Simulation summary

[r2SCAN] HfTa₃C₄ (Cmmm): density = 14.01 g/cm³, energy above competing phases = -1 meV/atom, cohesive energy = 8.38 eV/atom, states at Fermi level = 0.28 per eV per atom
[HSE06] Ni₁₆InTi₇O₃₂ (P4̄3m): density = 5.40 g/cm³, energy above competing phases = 24 meV/atom
[r2SCAN] Zr₂₆IrP₂₇ (Fm3̄m): density = 5.68 g/cm³, energy above competing phases = 91 meV/atom, cohesive energy = 6.00 eV/atom, states at Fermi level = 0.49 per eV per atom
[r2SCAN] Zn₃Ga₂Se₆ (C2): density = 5.16 g/cm³, energy above competing phases = 14 meV/atom, cohesive energy = 3.08 eV/atom
[r2SCAN] Ru₃Ge (P4/mmm): density = 11.43 g/cm³, energy above competing phases = 165 meV/atom, cohesive energy = 5.65 eV/atom, states at Fermi level = 0.62 per eV per atom
[r²SCAN+rVV10] yttrium monochloride (R3̄m): density = 3.73 g/cm³, energy above competing phases = 42 meV/atom, cohesive energy = 4.65 eV/atom, states at Fermi level = 0.56 per eV per atom
[r2SCAN] TaW₁₅B₁₆ (C2): density = 15.53 g/cm³, energy above competing phases = 13 meV/atom, cohesive energy = 7.48 eV/atom, states at Fermi level = 0.37 per eV per atom
[r²SCAN+U] MgNiO₂ (P4/mmm): density = 5.20 g/cm³, energy above competing phases = -5 meV/atom
[r2SCAN] stishovite (silica): density = 4.27 g/cm³, cohesive energy = 6.33 eV/atom; vs experimental value: density 4.29 g/cm³ (stishovite, from X-ray cell), cohesive energy 1809.7 kJ/mol, or 6.252 eV per atom (stishovite, 298 K, enthalpy of atomisation from thermochemical data)
[r²SCAN+rVV10] BaIn₂Se₄ (P4/nbm): density = 5.22 g/cm³, cohesive energy = 3.85 eV/atom
[r2SCAN] HgZnSiS₄ (I4̄): density = 4.42 g/cm³, energy above competing phases = 7 meV/atom, cohesive energy = 3.30 eV/atom
[r²SCAN+rVV10] inverse spinel nickel ferrite (Imma): density = 5.48 g/cm³, energy above competing phases = -34 meV/atom, cohesive energy = 5.36 eV/atom; vs experimental value: NiFe2O4 (trevorite, Fd-3m): density 5.37 g/cm³ (X-ray)
[r2SCAN] TaAu8 (I4/mmm): density = 18.44 g/cm³, energy above competing phases = 82 meV/atom, cohesive energy = 3.88 eV/atom, states at Fermi level = 0.46 per eV per atom
[PBEsol] HfMnSb₂ (P3̄m1): density = 9.27 g/cm³, energy above competing phases = 132 meV/atom, states at Fermi level = 0.67 per eV per atom
[r2SCAN] AlCl3 (C2/m): density = 2.37 g/cm³, energy above competing phases = -514 meV/atom, cohesive energy = 3.65 eV/atom; vs experimental value: density 2.44 g/cm³ (D015), cohesive energy 1395.6 kJ/mol (298 K, standard enthalpy of atomisation)
[r2SCAN] ZnCo₃Fe₈O₁₆ (P4̄m2): density = 5.30 g/cm³, energy above competing phases = 36 meV/atom, cohesive energy = 5.06 eV/atom, states at Fermi level = 0.23 per eV per atom